We ran r2SCAN+rVV10 on one Rh atom on free-standing monolayer graphene with a single C vacancy at 6% biaxial stretching (at the site where it adsorbs) and found that its net Bader charge of Rh is 0.50 e, its m_Hirshfeld(Rh) is 0.25 Bohr magnetons, its total spin moment M_tot is 1 Bohr magnetons and its r_min(Rh–C) is 1.90 Å. We ran r2SCAN+rVV10 on MoCl₅ on the bare ruthenium (0001) surface (undissociated, 0.99 molecules/nm²) and found that its total Bader charge summed over the adsorbate atoms, net of nuclear charge is -1.02 e, its ΔΦ_ads is 0.54 eV and its size of the Hirshfeld-partitioned spin moment on the adsorbed species is 1.30 Bohr magnetons. When Cu on Ti's site in Ti5Si3 in P63/mcm (the lowest of the inequivalent sites) is calculated with DFT (r2SCAN) (remark: not checked against measurements), the solution energy of Cu relative to bulk Cu and bulk Ti is 1.75 eV. We ran transition-state theory on r2SCAN+rVV10 on the reaction MoCl5 → MoCl4* + Cl* at a full inhibitor layer of (dimethylamino)trimethylsilane (bound by SiMe3(NMe2) → SiC5H14N* + ½ H2; 1.8 per nm²) on clean Pt(111) (surface cell area 1.67 nm², p = 10 Pa) (remark: not checked against measurements; an unconfirmed saddle; the inhibitors move aside, over an unknown barrier; with estimated vibrations) and found that its activation energy of the reaction from the adsorbed state, from the local Arrhenius slope at 400 °C is 0.39 eV, its log10(ν / s⁻¹) of the reaction out of the adsorbed state at 400 °C is 13.2, its lg(k/s⁻¹) for the reaction starting from the adsorbed state, 400 °C is 10.2, its log k_b (base 10, backward reaction, s⁻¹) at 400 °C is 9.9 and its log10(r_fwd / s⁻¹) per site at 400 °C, reverse reaction neglected is 4.1. When a Si dangling bond (backed by three Si, a model of the Pb1 centre) near the interface of SiO2 on Si(001) (0.6 Å into the Si from interface 2, total charge 0, reaction: Si-H + H2O → Si-OH + H2) is calculated with HISS + transition-state theory with a kT/h prefactor (remark: one path at one site in one model; not checked against measurements), the order of magnitude, log10(k/s⁻¹), of the forward rate with zero-point vibrational energy correction at 125 °C is -5.5 and the order of magnitude, log10(k/s⁻¹), of the forward rate with zero-point vibrational energy correction at 400 °C is 2.2. We ran r2SCAN ΔSCF on r2SCAN+rVV10 geometries on a surface Ti atom (bonded to 5 N, and to Si of the adsorbate; 0.1 Å below the adsorbate-free surface's top heavy atom) beside reacted SiCl4 (split into Cl3Si (on Ti) and Cl (on Ti)) on clean TiN(100) slab (adsorption density 0.86 nm⁻²) (remark: its lab check passed, but had no case like this; other products may be lower) and found that its titanium 2p3/2 core-electron binding energy shift (ΔCEBE) from the same level in the substrate is 0.04 eV, its Ti 2p3/2 core-level shift excluding final-state screening, relative to the same line of the substrate is 0.02 eV and its final-state component of the Ti 2p3/2 CLS (referenced to the substrate line) is 0.02 eV. When F at an interstitial site in amorphous In-Ga-Zn oxide (In:Ga:Zn = 10:1:1 at. ratio) (total charge -1, fluoride configuration, first shell of F: 3 In at 2.16, 2.33 and 2.52 Å) is calculated with DFT (r2SCAN) (remark: a learned potential made the glass), the wavenumber of the highest harmonic normal mode of the defect in a frozen host is 348 cm-1 and the net Bader charge of that fluorine atom is -0.80 e. When boron in an interstitial position (Bᵢ) in hexagonal CdS (μ_i = μ_i(pure element) for every species) is calculated with rev-vdW-DF2 with HSE06 band edges (remark: a lower state may be missing; an unsure finite-size correction; not checked against measurements), the defect formation energy at mid-gap is 2.44 eV and the thermodynamically stable charge state at E_F = E_VBM + E_g/2 is 3 e. We ran DD-r2SCAN on nickel at the zinc position (Ni_Zn) in cubic ZnSe (overall spin moment 2 μB when the defect charge is 0, 1 μB when it is -1) and found that its generalized coordinate change ΔQ, charge states 0/-1 is 2.28 amu^½ Å and its largest shift in atomic position between the relaxed 0 and -1 charge states is 0.10 Å. We ran DFT (r2SCAN) on an O atom (bonded to 2 In and 2 Zn; to 2 In and 1 Zn without the defect; 2.56 Å from the defect) at interstitial H (charge -1; as H on metal; nearest metals In at 1.9 Å, In at 2.0 Å, Ga at 2.8 Å, Ga at 3.0 Å and In at 3.5 Å) in amorphous In-Ga-Zn oxide (In:Ga:Zn = 3:2:1) (remark: such values missed their lab check; a learned potential made the glass; the structure isn't a minimum in HSE06; usually not the lowest form at this charge) and found that its electric quadrupole coupling constant C_Q of the O-17 nucleus is 2.39 MHz and its electric-field-gradient (EFG) asymmetry η is 0.88. When the gas-phase reaction Cu(hfac)2(PMe3) → Cu(hfac)2 + PMe3 (hfac: hexafluoroacetylacetonato) is calculated with a collision-limit estimate on r2SCAN-D4//PBE0-D3(BJ) (remark: not checked against measurements), the log₁₀ of the upper-bound high-pressure-limit rate coefficient in s⁻¹ at 200 °C is 7.4, the log₁₀ of the upper-bound high-pressure-limit rate coefficient in s⁻¹ at 300 °C is 9.2 and the log₁₀ of the upper-bound high-pressure-limit rate coefficient in s⁻¹ at 400 °C is 10.5. When a rearranged form of α-cristobalite SiO2(101) with NH2, after replacing 4.9 NH2 per nm² by Cl (1.63 nm² cell) is calculated with r2SCAN+rVV10 (remark: the surface is metastable, as it has a lower form), the mean Bader charge of added Cl bonded to 1 Si is -0.78 e and the ⟨d(Cl–Si)⟩ for added Cl bonded to 1 Si is 2.018 Å. When SiH₄ on C-type (bixbyite) Y₂O₃(111) after fluorination to 9.3 F per square nanometre (undissociated, 0.52 molecules/nm²) is calculated with r2SCAN+rVV10 (remark: one of several forms of this termination), the deformation energy of the surface is 0.24 eV, the deformation energy of the adsorbate is 0.79 eV, the adsorbate-surface interaction energy relative to the deformed fragments is -1.42 eV, the non-local van der Waals contribution to the adsorption energy is -0.20 eV, the ΔE_ZPE on adsorption is 0.07 eV and the highest adsorbate harmonic frequency is 2090 cm-1. When vacant O site near the boundary between non-crystalline La₂O₃ and non-crystalline SiO₂ (0.5 Å into the amorphous La2O3 from interface 1, total charge 0, reaction: the O vacancy + H2 → 2 H on its cations) is calculated with r2SCAN + transition-state theory with a kT/h prefactor (remark: one path at one site in one model; not checked against measurements), the log10 k_r (s⁻¹, ZPE-corrected, T = 125 °C) is 0.4 and the log10 k_r (s⁻¹, ZPE-corrected, T = 400 °C) is 5.7. When a surface Al atom (bonded to 6 Ru and 4 Al, and to I and Ti of the adsorbate; 0.1 Å below the adsorbate-free surface's top heavy atom; one of 2 alike) beside reacted TiI4 (split into I3Ti (on Al and Ru) and I (on Al and Ru)) on clean RuAl(110) slab (adsorption density 1.00 nm⁻²) is calculated with r2SCAN on r2SCAN+rVV10 geometries (remark: other products may be lower), the net Bader charge of the aluminum atom in the ground state is 1.95 e, the Bader charge of Al with the core hole (hole charge included) is 0.42 e and the spread of initial-state Al 2p3/2 binding-energy shifts over like sites (maximum minus minimum) is 0.11 eV. We ran hybrid DFT (HSE06) on cobalt at the boron position (Co_B) in zincblende BN (remark: a charge may not be stable; this method missed its lab check) and found that its highest stable charge state is 2 e. When CCCO on the (211) surface of rhodium is calculated with r2SCAN+rVV10//rev-vdW-DF2 (remark: the same calculation in rev-vdW-DF2 missed its lab check; the slab's lower magnetic state isn't used), the E_form (ref. CH₄(g), H₂O(g), H₂(g)) is 4.17 eV. When W_ad on free-standing ML 2H-WSe₂ is calculated with rev-vdW-DF2 (remark: the same atoms are lower as another defect; such values missed their lab check), the E(+1/+2) - E_VBM is -0.54 eV, the E_CBM - E(+1/+2) is 2.14 eV, the ε(+2/+1) vs. vacuum is -5.86 eV, the E(0/+1) - E_VBM is 0.28 eV, the E_CBM - E(0/+1) is 1.32 eV and the ε(+1/0) vs. vacuum is -5.04 eV. We ran transition-state theory on r2SCAN+rVV10 on the reaction [C4H9S]* + MoO2(acac)2 → acac* + [C4H9S]MoO2(acac) (MoO2(acac)2 = bis(acetylacetonato)dioxomolybdenum) at a full inhibitor layer of butanethiol (bound by BuSH → C4H9S* + ½ H2; 5.9 per nm²), less one molecule per cell, on clean Mo(110) (surface cell area 1.54 nm², p = 10 Pa) (remark: not checked against measurements; from a constrained structure, not a true saddle; the separated products may be too high; with estimated vibrations) and found that its log10 of the net rate per site in s⁻¹ at 150 °C, for this reaction in the absence of competing ones is -22.0, its log10 of the net rate per site in s⁻¹ at 250 °C, for this reaction in the absence of competing ones is -18.8 and its log10 of the net rate per site in s⁻¹ at 350 °C, for this reaction in the absence of competing ones is -16.6. We ran ωB97M-V//ωB97X-D3(BJ) on the gas-phase dissociation SiHClBrI⁻ → SiClBrI⁻ + H (remark: not checked against measurements) and found that its dissociation energy D_0 is 1.60 eV. We ran RPBE//r2SCAN+rVV10 on initially bare NiAl(110), after adsorbing 8.7 S per nm² (0.92 nm² cell) (remark: a rebuilt layer, which a real surface needn't reach; r2SCAN+rVV10 missed its lab check on level shifts) and found that its φ is 5.31 eV and its ΔΦ relative to the unmodified surface is 0.69 eV. We ran B3LYP-D4/C-PCM on the first intermediate in the aqueous cleavage of the Si-O bond of Si(OSiH3)2(OH)-OSiH3 (a cluster model of SiO2) by water (helped by ethylenediamine) (3 further explicit waters, etchant at 1 mol/L, associative path; at this point: adduct) and found that its length of the Si–O bond to the leaving group is 1.747 Å. When monoclinic Hf₀.₅Zr₀.₅O₂, space group P21/c, with Ga on 9.38% and V on 9.38% of cation sites (0 GPa, Hf₁₃Zr₁₃Ga₃V₃O₆₄ quasirandom supercell, single configuration) is calculated with DFT-PBEsol (remark: not checked against measurements), the shortest pseudocubic lattice parameter is 5.078 Å, the intermediate pseudo-cubic cell parameter is 5.093 Å and the largest of the three pseudocubic cell lengths is 5.328 Å. When a Ga atom (bonded to 5 O; 3.44 Å from the defect) at interstitial H (charge -1; as H on metal; nearest metals Ga at 1.5 Å, Ga at 2.9 Å, Ga at 2.9 Å, Ga at 3.0 Å and Ga at 3.0 Å) in Ga₂O₃ (amorphous) is calculated with LAK on r2SCAN geometries (remark: such values missed their lab check; a learned potential made the glass; usually not the lowest form at this charge; includes a lasting rearrangement of the glass), the C_Q (e²qQ/h) of ⁷¹Ga is -24.1 MHz.